Calculated properties

tetragonal ordered Hf0.5Ti0.5O2 (I-4m2), +0.8% (001) biaxial strain / MACE-MPA-0 (machine-learned potential) (remark: without LO-TO splitting) / maximum zone-center phonon frequency (no LO-TO splitting) 589 1/cm